DFT results

Q: What does r²SCAN-D4//ωB97X-D3(BJ) give for the gas-phase reaction HfCl4 + Si(OSiH3)3 → HfCl3 + SiCl(OSiH3)3 (second reactant: a molecular model of an E′ centre, which is a threefold Si with an unpaired electron; surface modeled: silica) (remark: not checked against measurements; the saddle lies below the separated products; another of the model's groups binds in the highest saddle, which may lie too low; strong spin-orbit coupling is left out)?
A: The activation enthalpy at 298 K (from separated reactants, doublet path) is -20.3 kJ/mol.

Q: What does ωB97M-V//PBE0-D3(BJ) give for the gas-phase reaction Al(Me-amd)3 + H2O → Al(OH)(Me-amd)2 + HMe-amd (Me-amd: N,N'-dimethylacetamidinato) (remark: not checked against measurements; the saddle lies below the separated products; the reactants first form a complex; the barrier from the reactants' complex may be much higher)?
A: The activation enthalpy at 298 K (one step, from separated reactants) is -23.8 kJ/mol, the Gibbs energy of activation at 298 K and 1 bar (one step, from separated reactants) is 37 kJ/mol, the Gibbs energy of activation at 500 K and 1 bar (one step, from separated reactants) is 75 kJ/mol and the Gibbs energy of activation at 700 K and 1 bar (one step, from separated reactants) is 112 kJ/mol.

Q: What does CCSD(T)//PBE0-D3(BJ) give for the gas-phase reaction WO2(NMe2)2 → WO2H(NMe2) + MeN=CH2 (remark: not checked against measurements)?
A: The activation enthalpy at 298 K (one step) is 209.3 kJ/mol.

Task: estimate the r²SCAN-D4//ωB97X-D3(BJ) result for the reaction of SiCl(CH₃)₃ with Si₂H₆ to form CH₃SiCl(CH₃)SiH₃ and SiH₃CH₃ in the gas phase (remark: not checked against measurements).
Answer: activation enthalpy at 298 K (from separated reactants, singlet path) 320.0 kJ/mol

Task: estimate the ωB97M-V//ωB97X-D3(BJ) result for the ligand-exchange pathway from Al(CH₃)₂Cl + Si₂H₆ to AlH(CH₃)₂ + SiH₃SiH₂Cl in the gas phase (remark: not checked against measurements; the saddle lies below the separated products).
Answer: activation enthalpy at 298 K (from separated reactants, singlet path) 77.9 kJ/mol

Q: What does CCSD(T)//PBE0-D3(BJ) give for the gas-phase reaction RuCpEt(CO)2 + H2 → RuCpH(CO)2 + C2H6 (remark: not checked against measurements; oxidative addition wasn't searched)?
A: The activation enthalpy at 298 K (one step, from separated reactants) is 207.6 kJ/mol.

Q: What does CCSD(T)//ωB97X-D3(BJ) give for the gas-phase oxidative addition RhCp(CO) + H2O → RhHCp(OH)(CO) (remark: the same calculation in ωB97M-V missed its lab check on activation energies; its basis overbinds saddles with such heavy atoms, so the barrier is probably too low)?
A: The activation enthalpy at 298 K (from separated reactants, singlet path) is 6.8 kJ/mol.

Task: estimate the r²SCAN-D4//ωB97X-D3(BJ) result for the gas-phase reaction Mo(CO)5 + Si(NH2)(OSiH3)3 → MoH(NHSi(OSiH3)3)(CO)5 (second reactant: a molecular model of an amino group on oxide; surface modeled: silicon oxynitride) (remark: not checked against measurements).
Answer: activation enthalpy at 298 K (from separated reactants, singlet path) 76.7 kJ/mol